1. chalcopyrite TlCuTe₂: r²SCAN+rVV10 formation energy -0.14 eV per atom; vs measured: TlCuTe2 (phase not stated): formation enthalpy -72.6 kJ/mol (298 K, EMF)
2. Nb3Co5B2 in P4/mbm: r2SCAN formation energy -0.31 eV per atom
3. trigonal TlB₂F₇ in P3₁, #144: r2SCAN density 4.18 g/cm³, energy above competing phases 6 meV/atom, cohesive energy 4.95 eV/atom
4. tetragonal LiNdO₂ in P4/mmm, #123: HSE06 (remark: 4f levels left out) calculated band gap 2.01 eV